amorphous gallium zinc oxide with an atomic Ga:Zn ratio of 1:1, Ga atom (bonded to 4 O; 2.63 Å from the defect) at interstitial H (charge -1; as a hydroxyl; nearest metals Zn at 2.3 Å, Zn at 2.4 Å, Ga at 2.6 Å, Zn at 2.9 Å and Ga at 2.9 Å) by r2SCAN (remark: not checked against measurements; a learned potential made the glass; metals trap two of the electrons; includes a lasting rearrangement of the glass; without the cell's charged background, about 0.2 eV higher per unit of positive charge; with the core hole its sign may differ) => initial-state Ga 1s binding-energy shift (relative to its element's mean in the defect-free film) -0.35 eV, initial-state Ga 1s binding-energy shift (relative to the same atom without the defect) -0.47 eV